Task: estimate the DFT-PBEsol result for orthorhombic Hf<sub>4</sub>Fe<sub>4</sub>Au<sub>2</sub>Rh<sub>2</sub>AlIn<sub>3</sub> (space group No. 42) (remark: doubtful).
Answer: E<sub>f</sub> -0.36 eV/atom

Q: What does mTASK give for orthorhombic RuSbP (space group No. 31)?
A: The reciprocal of the direction-averaged inverse hole effective mass is 0.721 m₀.